Task: estimate the r2SCAN+rVV10 result for SnSe2 [P-1].
Answer: ΔEf -0.41 eV atom⁻¹
In experiments on SnSe2 (P-3m1), the formation enthalpy is -124.7 kJ/mol (298 K).

Task: estimate the HSE06 result for GeInO10TiTl3 [P21/m, No. 11].
Answer: ΔEf -1.44 eV atom⁻¹

Q: What does r2SCAN give for Ti2Fe2Ru2AlSiH [Pmmm]?
A: The ΔEf is -0.47 eV atom⁻¹.

Task: estimate the r2SCAN+rVV10 result for ClFO6Y2Zr2 [R3m, No. 160].
Answer: ΔEf -3.78 eV atom⁻¹

Q: What does r2SCAN+rVV10 give for BaF2HLaO [P4/nmm, No. 129]?
A: The ΔEf is -3.30 eV atom⁻¹.

Q: What does PBEsol give for Ga5GeTi2 [P-4m2, No. 115]?
A: The ΔEf is -0.42 eV atom⁻¹.

Q: What does LDA give for RbTiO2 [R-3m]?
A: The ΔEf is -2.60 eV atom⁻¹.

Q: What does r2SCAN give for MgO40Sc4Ta4Ti8Zn7 [P2, No. 3]?
A: The ΔEf is -2.98 eV atom⁻¹.

Q: What does LDA give for N3Sc2Ti2 [R-3m, No. 166]?
A: The ΔEf is -1.95 eV atom⁻¹.

Task: estimate the r2SCANh result for Bi2Na3O6 [P2/c, No. 13].
Answer: ΔEf -1.34 eV atom⁻¹

Q: What does r2SCAN give for BCaO5P [P3121, No. 152]?
A: The ΔEf is -2.87 eV atom⁻¹.

Q: What does r2SCAN give for AlO3Sc [C2/m, No. 12]?
A: The ΔEf is -3.57 eV atom⁻¹.

Q: What does r2SCAN+rVV10 give for Mg2NiN2 [R-3m]?
A: The ΔEf is -0.56 eV atom⁻¹.

Task: estimate the HSE06 result for SrMnO3 [R-3m].
Answer: ΔEf -2.29 eV atom⁻¹

Task: estimate the r2SCAN result for O14Pd2Pr3SmSn2 [C2/m, No. 12].
Answer: ΔEf -2.39 eV atom⁻¹

Q: What does r2SCAN+rVV10 give for Be2S3Sb2Sr4 [P-3m1, No. 164]?
A: The ΔEf is -1.54 eV atom⁻¹.